Computed values

formula & system & theory & remark & result \\
\hline
wurtzite-stannite Cu2CdSiS4 & Sb replacing Cd (Sb_Cd), on 1 of 4 sublattice sites & GGA-PBEsol & - & net spin magnetic moment per cell 1 μB; maximum local spin moment 0.252 μB \\
L12 Ni3Fe & Re replacing Ni (Re_Ni), on 1 of 24 sublattice sites & HSE & doubtful & net spin magnetic moment per cell 45.89 μB \\